clean monoclinic HfO2(001) slab, F atom (bonded to 2 Hf of the surface) of reacted BF3 (split into BF2 (on Hf and O) and F (on Hf)), adsorbed at an areal density of 0.95/nm²; r2SCAN+rVV10 (remark: the surface is metastable, as it has a lower form; other products may be lower); shortest F–Hf bond length to the surface: 2.06 Å; maximum F–Hf bond distance to the substrate: 2.19 Å; height along the surface normal, measured from the adsorbate-free slab's topmost heavy atom: 0.3 Å